DFT (LDA) predicts that AgCuAl2 (P4mm) has a density of states N(E) averaged over approximately EF ± 0.2 eV of 0.353 states/eV per atom. DFT (LDA) predicts that Al₂C₂Ti₃V (P3m1, No. 156) (+2% (0001) biaxial strain) has a density of states N(E) averaged over approximately EF ± 0.2 eV of 0.474 states/eV per atom. DFT-r2SCAN predicts that Ba₃O₉Ti₂Zr (Cmmm, No. 65) (-1.6% (001) biaxial strain) has a V/N of 13.2 Å^3/atom. revPBE gives a freestanding sheet of ClCrO (biaxial in-plane strain ε = +1.6%) a net magnetization of 1.00 μB per atom. vdW-DF-cx predicts that InGaAlSb3 (Imm2) (remark: without LO-TO splitting) has a highest phonon wavenumber at q = 0 (without LO–TO splitting) of 316 1/cm. MACE-MPA-0 (machine-learned potential) gives anti-K2NiF4-type OSb₂Sr₄ a single-crystal elastic constant C44 of 22.06 GPa, a Poisson's ratio from the Hill-averaged bulk and shear moduli of 0.234, a vL (polycrystal) of 4.049 km/s, a polycrystalline transverse sound velocity of 2.386 km/s and a Debye characteristic temperature from elastic data of 250.7 K. SevenNet-l3i5 (machine-learned potential) gives Ca₂NbO₆Zr (I4/m, No. 87) a lowest optical phonon frequency at Γ (imaginary shown as negative) of -152.0 1/cm. TPSS predicts that ordered Zr₀.₅Ti₀.₅Si (Pmc2₁, No. 26) (uniaxially strained by +2% along [001]) has a density of states N(E) averaged over approximately EF ± 0.2 eV of 0.311 states/eV per atom.